Simulation summary

- Ga2AsP(112) [zincblende (110)]/CuInSe2(110) interface, fit 2: r2SCAN+rVV10 (remark: not checked against measurements) VBM of Ga2AsP relative to CuInSe2 -0.35 eV, CBM of Ga2AsP relative to CuInSe2 1.03 eV